Crystal	Space group	Case	Theory	Strain-induced change in total energy [meV per atom]	Mean biaxial stress (tension positive) [GPa]
orthorhombic Al2NbVO8	Pmma, #51	-1.2% (001) biaxial strain	PET-MAD-S 1.6 (machine-learned potential)	1.352	-1.565
Hf3AuN	Pm-3m	-1% biaxial strain in the (110) plane	PET-OMat-S (machine-learned potential)	3.026	-2.884